{"formula": "Eu2PBr", "sg": "R-3m", "case": "(11-20) surface, 6.3 Å film", "xc": "DFT-HSE06", "remark": "doubtful", "calculated energy band gap [eV]": 0.56}
{"formula": "Ti2WCu", "sg": "P4/mmm", "case": "(110) surface, 4.5 Å film", "xc": "vdW-DF2", "calculated energy band gap [eV]": 0.00}